We ran HSE06 on r2SCAN geometries on SiGe:P (F-43m, N_P = 7.3×10²⁰ cm⁻³, 3.12% of Si sites) (ordered alloy, periodic array of neutral dopants, at the undoped r2SCAN lattice, no spin-orbit coupling) (remark: not checked against measurements) and found that its band velocity at the Fermi surface normalized to the undoped band's (corrected for the dopant array's band folding) is 0.95, its unfolded spectral weight at the Fermi level is 79 %, its P contribution to the band at the Fermi level is 6.8 % and its pre-doping band weight on the replaced atom at EF is 1.5 %. When a C atom (bonded to 2 H, N and C; one of 2 alike) of gaseous (diethylamino)trimethylsilane (SiMe3(NEt2)) (isolated molecule) is calculated with r2SCAN+rVV10, the minimum C–H bond length is 1.09 Å, the max. C-H bond distance is 1.10 Å, the bond distance R(C–N) is 1.45 Å and the C-C bond distance is 1.53 Å. When Si(GeH3)F2-H + HF (Si-H cleavage in water, SiGe cluster model) (3 further explicit waters, etchant at 1 mol/L, associative path) is calculated with ωB97M-V/SMD//B3LYP-D4 (remark: this method missed its lab check), the contribution of the gas-phase electronic energy to Δ‡G at T = 25 °C is 10.5 kJ mol⁻¹, the continuum solvation contribution to the Gibbs energy of activation at 25 °C is 3.3 kJ mol⁻¹, the ΔZPE term of the free-energy barrier ΔG‡ at 25 °C is -3.8 kJ mol⁻¹, the ΔH_therm contribution to ΔG‡(25 °C) is 2.8 kJ mol⁻¹ and the entropic contribution (−TΔS‡) to the Gibbs free energy of activation at 25 °C is 43.3 kJ mol⁻¹. When the gas-phase reaction e + GeClI2 → GeClI + I⁺ + 2e is calculated with ωB97M-V//ωB97X-D3(BJ) (remark: not checked against measurements), the thermochemical onset at 0 K is 11.14 eV. We ran r2SCAN+rVV10 on AsH3 on hydroxylated α-Al2O3(0001) with 15.3 bridging OH per nm² (coverage 0.73 per nm², intact) (remark: not checked against measurements) and found that its energy of adsorption, negative when adsorption is favorable is -0.31 eV. We ran PBE0-D3(BJ)//ωB97X-D3(BJ) on the gas-phase protolysis Pt(acac)2 + N2H4 → Pt(NH2NH)(acac) + Hacac (Hacac: acetylacetone (enol), acac: acetylacetonate) (remark: the same calculation in ωB97M-V missed its lab check on transition metals' reaction enthalpies) and found that its enthalpy change of the reaction at 298 K is 63.0 kJ mol⁻¹. When the aqueous equilibrium [Ni(H2O)6]²⁺ + C3H5NO2S²⁻ ⇌ [Ni(C3H5NO2S)(H2O)3] + 3 H2O (ligand, in any protonation state: L-cysteinate) is calculated with ωB97M-V/C-PCM//B3LYP-D4 with no outer waters (remark: the same calculation in ωB97M-V/SMD missed its lab check), the log K for binding at 25 °C is 31.6. When the removal of OH from gaseous SiO(OH)2 to leave SiO(OH) is calculated with CCSD(T)//ωB97X-D3(BJ) (remark: not checked against measurements), the bond dissociation energy at 0 K is 5.44 eV. We ran r2SCAN+rVV10 on a neutral Y atom on Al's site in H-covered AlN(0001)-2×2 with N adatoms (1.00 nm² cell) (remark: this method missed its lab check) and found that its segregation energy from the fifth atomic layer to the top atomic layer (a covered site) (negative if favourable) is -0.12 eV, its segregation energy from the fifth atomic layer to the top atomic layer (a site that bears an adatom) (negative if favourable) is -2.31 eV and its segregation energy from the fifth atomic layer to the third atomic layer (negative if favourable) is -1.85 eV. We ran LAK on r2SCAN geometries on an O atom (bonded to 1 In, 1 Ga and 2 Zn; 2.74 Å from the defect) at interstitial H (charge +1; as a hydroxyl; nearest metals In at 2.6 Å, In at 2.7 Å, In at 2.8 Å, Ga at 2.8 Å and Zn at 2.9 Å) in a-InGaZnO4 cooled at a rate of 270 × 10¹² K/s (remark: such values missed their lab check; a learned potential made the glass; includes a lasting rearrangement of the glass) and found that its ¹⁷O C_Q is 4.31 MHz. When an O atom (neighbours In at 2.11 Å (which has 5 O), In at 2.12 Å (6 O), In at 2.13 Å (6 O), In at 2.34 Å (6 O)) in In2O3 with an amorphous structure (defect-free, quenched sample 3) is calculated with r2SCAN ΔSCF (remark: not checked against measurements; a learned potential made the glass), the O 1s core-level shift (CLS) from the mean O binding energy in the pristine film is 0.42 eV. When the gas-phase reaction [GaCl2(OAc)]2 → 2 GaCl2(OAc) is calculated with CCSD(T)//PBE0-D3(BJ) (remark: not checked against measurements), the ΔH_diss at 298 K is 106.9 kJ mol⁻¹. We ran r2SCAN meta-GGA on the P_C-B_C complex in 4H-SiC [P63mc] (in its lowest form at each charge) (remark: not checked against measurements) and found that its lowest principal elastic dipole moment at charge 0 (positive sign: defect expands the lattice) is 23.0 eV, its intermediate principal elastic dipole component, charge 0 (sign convention: positive = expansive) is 24.3 eV and its largest principal value of the elastic dipole tensor in charge state 0 (positive for lattice expansion) is 24.4 eV. When one silver atom on an unsupported, defect-free monolayer of 1H-WS2 (at the transition state for passing through) is calculated with r2SCAN+rVV10, the perpendicular distance from the mid-plane of the sheet is 0.00 Å, the q_Bader(Ag) is 0.13 e, the Hirshfeld spin moment of Ag is 0.06 μB, the total magnetisation is 1 μB, the shortest silver–sulfur distance is 2.36 Å and the shortest silver–tungsten distance is 2.42 Å. When an isolated pair of neutral W and Pb atoms (lowest electronic state found, the interaction energy over the bare nuclei's repulsion) is calculated with scalar-relativistic r2SCAN (remark: not checked against measurements; lacks spin-orbit coupling, which matters here), the screening function at an interatomic distance of 2 Å is 7.69e-05, the screening function at an interatomic distance of 2.2 Å is 3.41e-06, the screening function at an interatomic distance of 2.4 Å is -3.82e-05 and the screening function at an interatomic distance of 2.6 Å is -5.65e-05. We ran r2SCAN-D4//ωB97X-D3(BJ) on the gas-phase reaction e + Zr(SiCl3)Cl3 → Zr(SiCl3)Cl2 + Cl⁺ + 2e (remark: not checked against measurements) and found that its thermochemical onset at 0 K is 17.64 eV. We ran DFT (PBEsol) on a lone Mo adatom on a double pseudomorphic Ta layer supported on Mo(110) (remark: the same calculation in r2SCAN+rVV10 missed its lab check on metal adatoms; the added element's arrangement is assumed) and found that its adsorption energy relative to the free atom (negative = bound) is -5.359 eV. When gaseous BF(NH2)2 (name: diaminofluoroborane) is calculated with ωB97M-V//ωB97X-D3(BJ), the N 2p contribution to the hole orbital after ionisation without geometry relaxation is 100 % and the RMS radius of the orbital vacated by vertical ionization is 1.6 Å. We ran a collision-limit estimate on r2SCAN-D4//PBE0-D3(BJ) on the gas-phase reaction B(CH2Ph)Cl2 → BCl2 + CH2Ph (remark: not checked against measurements) and found that its log10 k∞ (s⁻¹), upper bound, 200 °C is -18.6, its log10 k∞ (s⁻¹), upper bound, 300 °C is -11.9 and its log10 k∞ (s⁻¹), upper bound, 400 °C is -7.2. We ran CCSD(T)//ωB97X-D3(BJ) on the gas-phase dissociative ionization e⁻ + Ta(SH)3 → Ta(SH)2⁺ (rearranged) + SH + 2 e⁻ (remark: not checked against measurements; a ground state's spin is unsure; the neutral has a lower form) and found that its thermochemical onset at 0 K is 9.95 eV. We ran CCSD(T)//ωB97X-D3(BJ) on the gas-phase dissociative electron attachment e⁻ + Et2S → CH3CH2SCH2CH2 + H⁻ (parent molecule: diethyl sulfide) (remark: not checked against measurements) and found that its thermochemical onset at 0 K is 3.53 eV. We ran ωB97M-V//ωB97X-D3(BJ) on the gas-phase dissociative ionization e⁻ + GeH2(iPr) → GeH2⁺ (as loosely held pieces) + iPr + 2 e⁻ (remark: not checked against measurements) and found that its thermochemical onset at 0 K is 10.53 eV. When Mo:HfO2, monoclinic P21/c, with Mo on 12.5% and compensating vacancies on 6.25% of the cation sites (stress-free, one quasi-random Hf26Mo4O64 cell) is calculated with DFT-LDA, the mean static k value at fixed strain is 19.3, the lowest eigenvalue of the clamped static dielectric tensor is 16.0, the ε2^S (static, ε1^S ≤ ε2^S ≤ ε3^S, principal values) is 20.6 and the largest eigenvalue of the static dielectric tensor at fixed strain is 21.3. We ran PBE0-D3(BJ) on the gas-phase reaction MoCl3(OH)2 → MoCl2(OH)2 + Cl and found that its d_reactant(Mo-Cl), leaving ligand is 2.376 Å, its summed Wiberg-Mayer bond order to the departing ligand is 0.65, its relaxed bond stiffness (inverse compliance) of the bond being cleaved is 129 N/m, its Q_Bader(L), L = leaving ligand, reactant geometry is -0.59 e and its electronic dissociation energy to unrelaxed fragments is 316 kJ mol⁻¹.